DFT results

HISS run on one H sitting in an O vacancy of amorphous In-Ga oxide having In:Ga = 1:1, E_F = E_C, with ½O2 and ½H2 as reference states (remark: a learned potential made the glass; not checked against measurements) finished: std. dev. of formation energy over sites, q = +1 = 0.46 eV
r²SCAN run on interstitial O in amorphous In-Ga-Zn oxide (In:Ga:Zn = 2:1:1), Fermi level at the conduction band minimum, against ½O2 (remark: a learned potential made the glass; not checked against measurements, and a related check on crystals missed) finished: std. dev. of formation energy over sites, q = 0 = 0.18 eV, std. dev. of formation energy over sites, q = -2 = 0.39 eV
HSE06 run on interstitial F in amorphous In-Zn oxide (In:Zn = 1:1), Fermi level at the conduction band minimum, against ½F2 (remark: a learned potential made the glass; not checked against measurements) finished: std. dev. of formation energy over sites, q = -1 = 0.29 eV
r²SCAN run on an O vacancy holding two H in amorphous In-Ga-Zn oxide (In:Ga:Zn = 3:1:2), Fermi level at the conduction band minimum, against ½O2 and ½H2 (remark: a learned potential made the glass; not checked against measurements) finished: std. dev. of formation energy over sites, q = +2 = 0.45 eV, std. dev. of formation energy over sites, q = 0 = 0.36 eV
r²SCAN run on chlorine interstitial in low-density a-InGaZnO4 with a density of 5.53 g cm⁻³, E_F − E_CBM = 0, Δμ = 0 with respect to ½Cl2 (remark: a learned potential made the glass; not checked against measurements) finished: std. dev. of formation energy over sites, q = -1 = 0.35 eV
HISS run on one H substituting for O in amorphous In-Ga-Zn oxide (In:Ga:Zn = 5:1:3), E_F = E_C, with ½O2 and ½H2 as reference states (remark: a learned potential made the glass; not checked against measurements) finished: std. dev. of formation energy over sites, q = +1 = 0.39 eV
DD-PBE0 run on N on O's site in amorphous In-Ga oxide (In:Ga = 1:2), Fermi level at the conduction band minimum, against ½N2 and ½O2 (remark: a learned potential made the glass; not checked against measurements, and a related check on crystals missed; a single hole may be bound too weakly) finished: std. dev. of formation energy over sites, q = 0 = 0.34 eV
HSE06 run on interstitial oxygen in amorphous indium gallium zinc oxide (In:Ga:Zn = 1:4:1), E_F − E_CBM = 0, Δμ = 0 with respect to ½O2 (remark: a learned potential made the glass; not checked against measurements, and a related check on crystals missed) finished: std. dev. of formation energy over sites, q = 0 = 0.31 eV, std. dev. of formation energy over sites, q = -2 = 0.46 eV
DD-PBE0 run on oxygen vacancy (V_O) in a-Ga2O3, E_F − E_CBM = 0, Δμ = 0 with respect to ½O2 (remark: a learned potential made the glass; not checked against measurements) finished: std. dev. of formation energy over sites, q = +2 = 0.74 eV, std. dev. of formation energy over sites, q = 0 = 0.37 eV
HSE06 (relaxed in HSE06) run on an O vacancy holding one H in amorphous In-Ga-Zn oxide (In:Ga:Zn = 5:1:6), Fermi level at the conduction band minimum, against ½O2 and ½H2 (remark: a learned potential made the glass; not checked against measurements; some of its traps are shallow in r2SCAN, and may ionise in a larger cell) finished: std. dev. of formation energy over sites, q = -1 = 0.66 eV
HSE06 run on interstitial F in amorphous In-Ga-Zn oxide (In:Ga:Zn = 1:2:1), Fermi level at the conduction band minimum, against ½F2 (remark: a learned potential made the glass; not checked against measurements) finished: std. dev. of formation energy over sites, q = -1 = 0.21 eV
HISS run on F on O's site in amorphous In-Ga-Zn oxide (In:Ga:Zn = 1:1:4), Fermi level at the conduction band minimum, against ½F2 and ½O2 (remark: a learned potential made the glass; not checked against measurements; some of its traps are shallow in r2SCAN, and may ionise in a larger cell) finished: std. dev. of formation energy over sites, q = -1 = 0.46 eV
HSE06 (relaxed in HSE06) run on oxygen vacancy (V_O) in amorphous indium gallium zinc oxide with In:Ga:Zn = 4:1:1, E_F − E_CBM = 0, Δμ = 0 with respect to ½O2 (remark: a learned potential made the glass; not checked against measurements) finished: std. dev. of formation energy over sites, q = +2 = 0.57 eV
DD-PBE0 run on oxygen vacancy (V_O) in amorphous indium gallium zinc oxide with In:Ga:Zn = 10:1:1, E_F − E_CBM = 0, Δμ = 0 with respect to ½O2 (remark: a learned potential made the glass; not checked against measurements; some of its traps are shallow in r2SCAN, and may ionise in a larger cell) finished: std. dev. of formation energy over sites, q = 0 = 0.44 eV
HSE06 run on an O vacancy holding one H in amorphous In-Ga-Zn oxide (In:Ga:Zn = 2:1:2), Fermi level at the conduction band minimum, against ½O2 and ½H2 (remark: a learned potential made the glass; not checked against measurements; some of its traps are shallow in r2SCAN, and may ionise in a larger cell) finished: std. dev. of formation energy over sites, q = -1 = 0.49 eV
HSE06 run on substitutional Cl at the O site in a-InGaZnO with In:Ga:Zn = 2:3:1, E_F = E_C, with ½Cl2 and ½O2 as reference states (remark: a learned potential made the glass; not checked against measurements) finished: std. dev. of formation energy over sites, q = +1 = 0.41 eV
DD-PBE0 run on F at an interstitial site in amorphous In-Ga oxide (In:Ga = 3:1 at. ratio), E_F − E_CBM = 0, Δμ = 0 with respect to ½F2 (remark: a learned potential made the glass; not checked against measurements) finished: std. dev. of formation energy over sites, q = -1 = 0.22 eV
DD-PBE0 run on nitrogen substituting for oxygen in amorphous indium zinc oxide with In:Zn = 1:5, E_F = E_C, with ½N2 and ½O2 as reference states (remark: a learned potential made the glass; not checked against measurements, and a related check on crystals missed; a single hole may be bound too weakly) finished: std. dev. of formation energy over sites, q = 0 = 0.13 eV
DD-PBE0 run on interstitial oxygen in amorphous indium gallium zinc oxide (In:Ga:Zn = 4:2:3), E_F − E_CBM = 0, Δμ = 0 with respect to ½O2 (remark: a learned potential made the glass; not checked against measurements, and a related check on crystals missed) finished: std. dev. of formation energy over sites, q = 0 = 0.18 eV, std. dev. of formation energy over sites, q = -2 = 0.53 eV
HSE06 run on interstitial hydrogen in amorphous indium gallium zinc oxide (In:Ga:Zn = 1:3:2), E_F − E_CBM = 0, Δμ = 0 with respect to ½H2 (remark: a learned potential made the glass; not checked against measurements) finished: std. dev. of formation energy over sites, q = +1 = 0.22 eV, width (standard deviation) of the distribution of formation energies over sites for charge -1 (hydride centers only at -1) = 0.21 eV
HSE06 run on interstitial fluorine in amorphous indium gallium zinc oxide (In:Ga:Zn = 1:3:6), E_F − E_CBM = 0, Δμ = 0 with respect to ½F2 (remark: a learned potential made the glass; not checked against measurements) finished: std. dev. of formation energy over sites, q = -1 = 0.32 eV
HSE06 run on interstitial H in amorphous In-Ga oxide (In:Ga = 2:1), Fermi level at the conduction band minimum, against ½H2 (remark: a learned potential made the glass; not checked against measurements) finished: std. dev. of formation energy over sites, q = +1 = 0.23 eV, width (standard deviation) of the distribution of formation energies over sites for charge -1 (hydride centers only at -1) = 0.31 eV
r²SCAN run on substitutional F at the O site in a-InGaZnO with In:Ga:Zn = 2:2:1, E_F = E_C, with ½F2 and ½O2 as reference states (remark: a learned potential made the glass; not checked against measurements; some sites trap no further electrons; some of its traps are shallow in r2SCAN, and may ionise in a larger cell) finished: std. dev. of formation energy over sites, q = -1 = 0.45 eV
HSE06 (relaxed in HSE06) run on O vacancy in amorphous In–Zn–O with a cation ratio In:Zn of 1:2, E_F − E_CBM = 0, Δμ = 0 with respect to ½O2 (remark: a learned potential made the glass; not checked against measurements) finished: std. dev. of formation energy over sites, q = +2 = 0.67 eV